First-principles data

Rb4CdZnSn2 in C2/m, Ag substituting for Zn, 1 in 4 by r2SCAN => lattice constant a 8.605 Å, lattice constant b 11.38 Å, lattice constant c 6.675 Å, mean distance from the doped site to its 2 nearest neighbours 2.740 Å, change in volume per atom 0.093 %
double perovskite MgLa2GeO6, cadmium incorporated on the magnesium sublattice, site fraction 1/4 by HSE06 => lattice constant a 5.571 Å, lattice constant c 13.40 Å, mean distance from the doped site to its 6 nearest neighbours 2.201 Å, change in volume per atom 2.859 %
trigonal Sr2CN2F2 in P-3m1, oxygen incorporated on the fluorine sublattice, site fraction 1/8 by r2SCAN => lattice constant a 4.033 Å, lattice constant c 8.434 Å, mean distance from the doped site to its 10 nearest neighbours 2.813 Å, change in volume per atom 0.997 %
BaPtAs2O8 in C2/m by HSE06 => lattice constant a 8.231 Å, lattice constant b 5.416 Å, lattice constant c 7.906 Å
orthorhombic SiO2 in Cmc21 by HSE06 => lattice constant a 8.634 Å, lattice constant b 10.30 Å, lattice constant c 8.854 Å
cubic TiCoPdGa in F-43m, nickel incorporated on the cobalt sublattice, site fraction 1/8 by r2SCAN => lattice constant a 6.050 Å, mean distance from the doped site to its 8 nearest neighbours 2.608 Å, change in volume per atom -0.122 %
Ti2Pt2GaSb in I-42d, Sc substituting for Ti, 1 in 8 by r2SCAN => lattice constant a 6.111 Å, lattice constant c 12.20 Å, mean distance from the doped site to its 10 nearest neighbours 2.919 Å, change in volume per atom 1.216 %
orthorhombic Ti5As2S in Pbam, selenium incorporated on the sulfur sublattice, site fraction 1/4 by r2SCAN => lattice constant a 6.877 Å, lattice constant b 10.17 Å, lattice constant c 3.615 Å, mean distance from the doped site to its 6 nearest neighbours 2.490 Å, change in volume per atom 0.992 %
tetragonal MnAu4Ag in P4/mmm by r2SCAN (remark: not the ground state) => lattice constant a 3.437 Å, lattice constant c 8.779 Å, density 15.22 g/cm³, mean distance to the nearest neighbour 2.825 Å, shortest distance between two atoms 2.800 Å
InAl3B2P6 in P3m1, Si substituting for Al (site 1 of 3), 1 in 9 by r2SCAN => lattice constant a 3.678 Å, lattice constant c 18.53 Å, mean distance from the doped site to its 4 nearest neighbours 2.247 Å, change in volume per atom -0.915 %
rhombohedral KNa2BiBr6 in R3 by r2SCAN => lattice constant a 7.566 Å, lattice constant c 20.50 Å
Ba2SiS4 in Ama2 by HSE06 => lattice constant a 10.16 Å, lattice constant b 10.68 Å, lattice constant c 7.400 Å
monoclinic Pd2In3 in C2/m by r2SCAN => lattice constant a 7.905 Å, lattice constant b 4.569 Å, lattice constant c 5.549 Å, density 9.235 g/cm³, mean distance to the nearest neighbour 2.752 Å, mean distance from In to its 6 nearest neighbours 2.838 Å
tetragonal Zr2CrZn in P4/mmm by r2SCAN => lattice constant a 3.297 Å, lattice constant c 6.521 Å
tetragonal RuCo2Ni2Si10 in I4/mmm, tin incorporated on the silicon sublattice (next to 2 Co, 2 Ni and 6 Si), 5% Sn doping by r2SCAN (remark: doubtful: the cells may differ in a second way, such as a distortion that only some of them made, so their differences needn't come from the stated change) => lattice constant a 3.813 Å, lattice constant c 27.74 Å
triclinic GaAl5N3As3 in P1 by r2SCAN => lattice constant a 3.343 Å, lattice constant b 5.189 Å, lattice constant c 10.91 Å
LaRh3Ga2 in P6/mmm, Sr substituting for La, 1 in 6 by r2SCAN => lattice constant a 5.651 Å, lattice constant c 3.800 Å, mean distance from the doped site to its 20 nearest neighbours 3.413 Å, change in volume per atom 0.156 %
Sb3Te2Se2 in C2/m by r2SCAN => lattice constant a 14.15 Å, lattice constant b 4.225 Å, lattice constant c 7.422 Å, density 5.849 g/cm³, mean distance to the nearest neighbour 2.876 Å, β of the conventional cell 95.30 °
Nb3Ru in Pm-3n, V substituting for Nb, 1 in 24 by r2SCAN => lattice constant a 5.128 Å, mean distance from the doped site to its 14 nearest neighbours 2.952 Å, change in volume per atom -0.845 %
tetragonal V3Mo2Ru in P4/mmm, cobalt incorporated on the ruthenium sublattice, site fraction 1/4 by PBEsol => lattice constant a 3.009 Å, lattice constant c 9.031 Å, mean distance from the doped site to its 8 nearest neighbours 2.591 Å, change in volume per atom -0.695 %
orthorhombic MgSiN2 in Pna21, ruthenium incorporated on the silicon sublattice, site fraction 1/8 by HSE06 => lattice constant a 5.338 Å, lattice constant b 6.482 Å, lattice constant c 5.007 Å, mean distance from the doped site to its 4 nearest neighbours 1.929 Å, change in volume per atom 2.465 %
cubic NbW2Mo in Fm-3m by r2SCAN => lattice constant a 6.383 Å
rhombohedral ordered In0.4Al0.6N in R3m, lead incorporated on the indium sublattice (site 2 of 2), site fraction 1/6 by PBEsol => lattice constant a 3.263 Å, lattice constant c 40.88 Å, mean distance from the doped site to its 4 nearest neighbours 2.216 Å, change in volume per atom 1.419 %
tetragonal WMo2Cr in P4/mmm, iron incorporated on the molybdenum sublattice, site fraction 1/16 by r2SCAN => lattice constant a 3.088 Å, lattice constant c 6.160 Å
Mn13Si3 in Pm-3m by PBEsol => lattice constant a 5.534 Å
orthorhombic CaPdPtGe2 in Cmme, silicon incorporated on the germanium sublattice (5-fold site), site fraction 1/12 by r2SCAN => lattice constant a 6.096 Å, lattice constant b 6.114 Å, lattice constant c 10.02 Å, mean distance from the doped site to its 5 nearest neighbours 2.417 Å, change in volume per atom -0.620 %
orthorhombic Ag3PSe4 in Pmn21, germanium incorporated on the selenium sublattice (site 1 of 3), site fraction 1/16 by PBEsol => lattice constant a 7.710 Å, lattice constant b 7.291 Å, lattice constant c 6.613 Å, mean distance from the doped site to its nearest neighbour 2.454 Å, change in volume per atom -0.184 %
SnSSe in P63mc, Cl substituting for S, 1 in 8 by r²SCAN+D3(BJ) => lattice constant a 3.765 Å, lattice constant c 12.12 Å, mean distance from the doped site to its 3 nearest neighbours 2.782 Å, change in volume per atom 0.927 %
orthorhombic La2Pd3InGa4 in C222 by PBEsol => lattice constant a 6.083 Å, lattice constant b 6.128 Å, lattice constant c 10.66 Å
tetragonal LaSc2Zn in P4/mmm by r2SCAN => lattice constant a 3.375 Å, lattice constant c 8.686 Å
trigonal WMo3S6Te2 in P3m1, chromium incorporated on the molybdenum sublattice (site 1 of 3), site fraction 1/9 by r²SCAN+rVV10 => lattice constant a 3.251 Å, lattice constant c 25.78 Å, mean distance from the doped site to its 6 nearest neighbours 2.344 Å, change in volume per atom -0.742 %
orthorhombic ordered PbS0.25Se0.75 in Imm2 by PBEsol => lattice constant a 6.056 Å, lattice constant b 12.11 Å, lattice constant c 6.057 Å